At the G0W0 with spin-orbit coupling level, tetragonal InAlP₂ in P4̄m2, No. 115 shows a computed Eg of 2.40 eV. In the lab, Al0.5In0.5P (alloy, F-43m) shows a smallest direct gap of 2.61 eV (film, 6e+17 carriers per cm³, p-type cladding layer in laser structure, photoreflectance).

At the DFT-HSE06 level, cubic Mg₈CuAg₇Sb₈ in F4̄3m, No. 216 shows a computed Eg of 0.00 eV.

According to DFT-HSE06, monoclinic BiIn₇Sb₂Te₆ in C2, No. 5 has a computed Eg of 0.82 eV.

According to DFT-r2SCAN, orthorhombic Cu₄Au₃ in Immm, No. 71 has a computed Eg of 0.00 eV.

At the DFT-HSE06 level, monoclinic Pd₂TiO₆ in C2/m, No. 12 shows a computed Eg of 2.44 eV.

At the r²SCAN+rVV10 level, cubic BiPtSe in P2₁3, No. 198 shows a computed Eg of 0.00 eV. As measured, BiPtSe (pyrite type) has a band gap of 0 eV (a metal, no gap).

According to DFT-HSE06, orthorhombic SrTa₂Si₄O₁₄ in Amm2, No. 38 has a computed Eg of 5.79 eV.

According to DFT-HSE06, monoclinic Ge₄Si₅O₁₈ in C2, No. 5 has a computed Eg of 6.58 eV.